First-principles data

[r2SCAN+rVV10] bulk La₂O₃ crystal (space group P-3m1), etch reaction 1/2 La2O3(s) + 3 Hacac(g) → La(acac)3(g) + 1.5 H2O(g): overall reaction energy per atom removed = -0.27 eV
[DFT (PBEsol)] perovskite SrTiO3 with 1 Ce for Ti in 4 formula units, stress-free, space group P1, pseudocubic axes a ≤ b ≤ c (remark: the same calculation in r2SCAN+rVV10 missed its lab check; the cell is polar, so this may be a frozen ferroelectric's response; omits the quantum motion that keeps real SrTiO3 non-polar): soft-mode frequency along a = 104 cm-1, soft-mode frequency along b = 205 cm-1, soft-mode frequency along c = 79 cm-1, soft-mode share of the ionic permittivity along a = 0.11, soft-mode share of the ionic permittivity along b = 0.11, soft-mode share of the ionic permittivity along c = 0.24
[PBEsol ΔSCF on r2SCAN+rVV10 geometries] hydroxylated α-Al₂O₃(0001) (15.3 bridging OH/nm²), C atom (in C4H12NSi; bonded to 3 H and C; one of 3 alike) of the adsorbed product of the step O-H* + SiH2(NHtBu)2 → O-SiH2(NHtBu)* + tBuNH2, coverage 0.73 per nm² (remark: its lab check passed, but had no case like this; the product may have lower forms): core-level C 1s binding energy (from the vacuum level of the adsorbate-free surface, calibrated to one measured line) = 289.47 eV
[r2SCAN+rVV10] H-terminated Si(001)-(2×1), gain peak (mostly the Ge-H stretch of GeH bonded to two Si) in the infrared difference spectrum (after less before, reacting groups only, field normal to the surface, 20 cm-1 line width) of the step H* + H* → H2(g) (with both atoms from the first of two neighbouring top atoms that aren't dimerised (SiH-H and GeH-H); each site atom also has an outer H), 2.4 nm² cell (remark: not checked against measurements; this method's intensities are noisy on Si and Ge, and weak ones by twofold or more; the product may have lower forms): infrared intensity gained (per cell, as that of one line of the same height) = 25 km/mol
[a collision-limit estimate on ωB97M-V//PBE0-D3(BJ)] gas-phase reaction Ti(OMe)4(NHMe2) → Ti(OMe)4 + HNMe2 (remark: not checked against measurements; at the collision or kT/h limit): log10 of an upper bound on the high-pressure rate constant in s⁻¹ (300 °C) = 13.1
[DFT (PBEsol)] AlN(101̄0) with OH and H coadsorbed one per site on all first-layer Al and N atoms respectively, band of the Al-O stretch of OH bonded to Al (one mode per cell), 0.9 nm² cell: harmonic wavenumber = 779 cm-1
[PBE0-D3(BJ)/SMD//B3LYP-D4 with 12 explicit outer waters] aqueous complexation reaction [Fe(NH₃)₃(H₂O)₃]3+ + NH₃ = [Fe(NH₃)₄(H₂O)₂]3+ + H₂O (remark: the same calculation in ωB97M-V/SMD missed its lab check; the method's mean absolute error on like measurements is 2.2 log units): log10 of the binding constant at 25 °C = 2.1
[r2SCAN+rVV10] clean (110) surface of molybdenum, surface Mo atom (bonded to H and 10 Mo; level with the adsorbate-free surface's top heavy atom; one of 3 alike) beside the adsorbed product of the step OH* → O* + H* (earlier: OH is adsorbed alone), coverage 0.89 per nm² (remark: the product may have lower forms): bond length Mo-H = 2.03 Å, shortest bond length Mo-Mo = 2.64 Å, longest bond length Mo-Mo = 3.17 Å
[r2SCAN on r2SCAN+rVV10 geometries] Ru(0001), with a quarter layer of O in hcp hollows (2×2), Br atom (in Br2Si; bonded to Si, and to Ru of the surface) of reacted SiBr4 (split into Br2Si (on O and Ru) and 2 × Br (on Ru)), coverage 0.99 per nm² (remark: other products may be lower): Bader charge of Br (ground state) = -0.51 e, Bader charge of Br (with the core hole, counting its charge) = 0.01 e, adsorbate's gain of Bader electrons with the core hole (which overstates the charge transfer) = 0.69
[HSE06//r2SCAN+rVV10] initially bare monoclinic HfO₂ (1̄11) surface after exchanging 0.8 O nm⁻² for 2 Br apiece, 1.31 nm² cell: shift of the vacuum level from the unmodified surface (against the potential deep in the slab) = 0.41 eV
[optB88-vdW//rev-vdW-DF2] IrI3 (space group Fddd) (remark: not checked against measurements): harmonic enthalpy of formation at 298 K (from solid Ir and I2 gas at 1 bar) = -0.467 eV/atom
[transition-state theory with Eckart tunneling on PW6B95-D3(BJ)//ωB97X-D3(BJ)] the gas-phase protolysis Ru(CH3)Cp(CO)2 + HCl → RuCpCl(CO)2 + CH4 (remark: the same calculation in ωB97M-V missed its lab check on rates; one step's saddle wasn't found in DFT): log10 of the rate constant in cm³ molecule⁻¹ s⁻¹ (100 °C, high-pressure limit) = -24.9, log10 of the rate constant in cm³ molecule⁻¹ s⁻¹ (200 °C, high-pressure limit) = -22.4, log10 of the rate constant in cm³ molecule⁻¹ s⁻¹ (300 °C, high-pressure limit) = -20.8, log10 of the rate constant in cm³ molecule⁻¹ s⁻¹ (400 °C, high-pressure limit) = -19.6
[r2SCAN+rVV10] Rh(111) with 4.0 F per nm² on its terrace, etch step *RhF2 + *F → RhF3(g) (the Rh is an adatom, and takes F from the terrace), 0.99 nm² cell (remark: its electronic state is in doubt; r2SCAN+rVV10's magnetism here may be an artefact; the open-shell product is less sure): zero-point correction to the reaction energy (to the separated products) = -0.02 eV
[hybrid DFT (HSE06)] 4H-SiC, Niᵢ, net spin 2 μB at charge +2 and 1 μB at charge +1, in a metastable form at charge +1: transition level above valence band (+2/+1) = 0.52 eV, transition level below conduction band (+2/+1) = 2.62 eV
[r2SCAN+rVV10] Ga₂S₃ monolayer in the α-In₂Se₃ structural family, at +2% biaxial strain, uniform polarization reversal at fixed lattice, at the transition state (remark: not checked against measurements): shortest Ga-S distance (Ga with 5 neighbors) = 2.20 Å, longest Ga-S distance (Ga with 5 neighbors) = 3.39 Å
[rev-vdW-DF2] SiClI adsorbed on Si-terminated MnP-type RhSi(011) (axes b < a < c): shortest bond from adsorbate Si to surface Rh = 2.32 Å, shortest bond from adsorbate I to surface Si = 2.80 Å, Cl-Si bond length within the adsorbate = 2.09 Å, Si-I bond length within the adsorbate = 2.67 Å
[PBEsol ΔSCF on r2SCAN+rVV10 geometries] bare NiSi(010), in the setting Pnma, whose b is the shortest axis, C atom (in C2H5; bonded to 2 H and C, and to Si of the surface; one of 2 alike) of reacted GaEt3 (split into C2H5Ga (on Ni) and 2 × C2H5 (on Si)), coverage 0.89 per nm² (remark: not checked against measurements; the thin slab distorts; the surface is metastable, as it has a lower form; other products may be lower): core-level C 1s binding-energy shift (relative to C bonded to 2 H, C and Ga in gaseous GaEt3, after adding the adsorbate-free surface's work function) = -1.05 eV
[PBEsol ΔSCF on r2SCAN+rVV10 geometries] clean (110) surface of tungsten, O atom (in C6H15O3Si; bonded to C and Si) of reacted Si(OEt)4 (split into C6H15O3Si (on W) and C2H5O (on W)), coverage 0.88 per nm² (remark: not checked against measurements; other products may be lower): core-level O 1s binding-energy shift (relative to O bonded to C and Si in gaseous Si(OEt)4, after adding the adsorbate-free surface's work function) = -0.76 eV
[hybrid DFT (HSE06)] substitutional silicon on the carbon site in the vicinity of the polar-face 4H-SiC/SiO₂ interface, 1.1 Å into the 4H-SiC from interface 1, the Si face, (0001), of 4H-SiC against SiO2, at a site bonded to 4 Si (remark: one site in one model; this method missed its lab check): isotropic Si-29 hyperfine coupling of the atom with the most spin (charge state +1) = -1.5 MHz
[ωB97M-V//ωB97X-D3(BJ)] gaseous In(O)H, name: hydridooxoindium: O 2p share of the orbital emptied by vertical ionization = 87 %, In 5p share of the orbital emptied by vertical ionization = 10 %, root-mean-square radius of the orbital emptied by vertical ionization = 1.1 Å
[B3LYP-D4/C-PCM] second intermediate in the aqueous cleavage of the Si-O bond of Si(OH)3-OH by HF2⁻ with NH4⁺, 3 further explicit waters, etchant at 1 mol/L, its parts already together, associative path; at this point: adduct: Si-O distance (bond to the leaving group) = 1.903 Å, Si-F distance (new bond) = 1.701 Å, angle between the new bond and the bond to the leaving group = 175 degrees
[DFT (r2SCAN)] α-quartz SiO₂ (space group P3₂21), P_{Si}-C_{Si}, charge +1: Bader charge of O (one atom 4.8 Å from the defect's centre) = -1.62 e
[r2SCAN+rVV10//rev-vdW-DF2] reaction ring-C6* → chain-C6* on Al/Ni-terminated NiAl(110), chain-C6: a chain of bare carbon atoms, ring-C6: a ring of bare carbon atoms (remark: the same calculation in rev-vdW-DF2 missed its lab check): activation barrier from the adsorbed reactant = 0.60 eV
[rev-vdW-DF2 with spin-orbit coupling] AbA BcB-stacked WSe₂ bilayer at 0° twist, under a vertical pressure of 2 GPa, sites lettered from the bottom, anions in capitals (remark: not checked against measurements): splitting of the top two valence bands at K = 95 meV, mean electrostatic potential at the upper layer's atoms minus the lower's = -75.1 mV